Simulation summary

- tetragonal CrPt6Cu (space group P4/mmm), P4/mmm order with 33% unlike pairs: r2SCAN meta-GGA total magnetic moment per atom 0.30 Bohr magnetons per atom
- trigonal VMo2TaSe8 (space group P3m1), +0.75% uniaxial strain along [11-20]: rev-vdW-DF2 total magnetic moment per atom 0.07 Bohr magnetons per atom
- hexagonal MoRu3Co2 (space group P-6m2): DFT-LDA total magnetic moment per atom 0.30 Bohr magnetons per atom
- trigonal Eu2CuH6 (space group P-3m1): DFT (PBEsol) total magnetic moment per atom 1.48 Bohr magnetons per atom
- orthorhombic TiCuAl (space group Imma): HSE06 hybrid DFT total magnetic moment per atom 0.48 Bohr magnetons per atom
- MoO2 (space group Pa-3), +3.6% shear strain between [001] and [110]: HSE06 hybrid DFT total magnetic moment per atom 0.67 Bohr magnetons per atom
- tetragonal Sr3TiFe2O9 (space group P4/mmm): r2SCAN meta-GGA total magnetic moment per atom 0.53 Bohr magnetons per atom
- monoclinic HgMnF6 (space group C2/m): vdW-DF-cx+SOC total magnetic moment per atom 0.37 Bohr magnetons per atom
- tetragonal Ti5Mo4Co (space group P4/mmm): r2SCAN+rVV10 total magnetic moment per atom 0.02 Bohr magnetons per atom
- wolframite-type NiMoO4 (space group P2/c), +1.6% uniaxial strain along [010]: M06-SX total magnetic moment per atom 0.33 Bohr magnetons per atom
- MnCo7 (space group Fm-3m): DFT (PBEsol) total magnetic moment per atom 1.46 Bohr magnetons per atom
- hexagonal Co3Ni (space group P6_3/mmc), -2.4% uniaxial strain along [1-100]: OFR2 total magnetic moment per atom 1.39 Bohr magnetons per atom
- fcc Fe (space group Fm-3m): DFT-LDA total magnetic moment per atom 2.32 Bohr magnetons per atom [experiment: Fe (fcc, Fm-3m): saturation moment per atom 2.5 μB (film, metastable fcc, epitaxial, high-spin, lattice constant 3.65 A)]
- orthorhombic Fe2CoNiGe8 (space group Immm), +0.8% biaxial strain in the (010) plane: DFT (PBEsol) total magnetic moment per atom 0.10 Bohr magnetons per atom
- triclinic C10H12Br2CuN4O2 (space group P-1): rVV10 total magnetic moment per atom 0.03 Bohr magnetons per atom
- Eu2BiSb2 (space group Immm): N12 total magnetic moment per atom 2.74 Bohr magnetons per atom
- monoclinic Zr4MnPdP2 (space group Pm): r2SCAN meta-GGA total magnetic moment per atom 0.25 Bohr magnetons per atom
- tetragonal Ta2VPd9 (space group P4/mmm): DFT (PBEsol) total magnetic moment per atom 0.26 Bohr magnetons per atom
- orthorhombic IrIn2BiO8 (space group Cmmm): TM total magnetic moment per atom 0.16 Bohr magnetons per atom
- MnWC2 (space group P63/mmc), on the lattice of MnWN2: MGGAC total magnetic moment per atom 0.73 Bohr magnetons per atom
- HoOF (space group R-3m): DD-RSH-CAM total magnetic moment per atom 1.33 Bohr magnetons per atom
- HfVSe2Te2 (space group P-3m1): rMS-RPBEl total magnetic moment per atom 0.21 Bohr magnetons per atom
- orthorhombic AgCu4CoSn2 (space group Pmm2), +2% biaxial strain in the (010) plane, other dimensions held: DFT (PBEsol) (remark: doubtful) total magnetic moment per atom 0.09 Bohr magnetons per atom
- tetragonal VTl2F4 (space group I4/mmm), -3% biaxial strain in the (110) plane: HSE06 hybrid DFT total magnetic moment per atom 0.43 Bohr magnetons per atom
- monoclinic FeRuCo16 (space group C2/m): HSE06 hybrid DFT total magnetic moment per atom 1.91 Bohr magnetons per atom
- cubic LaMn2 (space group Fd-3m): mBEEF (remark: not the ground state) total magnetic moment per atom 2.21 Bohr magnetons per atom
- orthorhombic SrCo2O3 (space group Cmmm): HSE06 hybrid DFT (remark: doubtful) total magnetic moment per atom 0.33 Bohr magnetons per atom
- Fe3Mn2Pt4Au3 (space group P2/m), on the lattice of Fe3Mn2Pt4Ni3: HSE06 hybrid DFT total magnetic moment per atom 1.03 Bohr magnetons per atom
- infinite-layer LaNiO2, at 10 GPa: HSE06 hybrid DFT total magnetic moment per atom 0.24 Bohr magnetons per atom
- tetragonal Fe3Pt2Ni5 (space group P4/mmm): LDA+SOC total magnetic moment per atom 1.10 Bohr magnetons per atom
- In2Ga2ZnCuO8 (space group Pm), -2% uniaxial strain along [010]: r2SCAN meta-GGA total magnetic moment per atom 0.07 Bohr magnetons per atom
- monoclinic Ca2CrNbO6 (space group C2/m): DFT (PBEsol) total magnetic moment per atom 0.30 Bohr magnetons per atom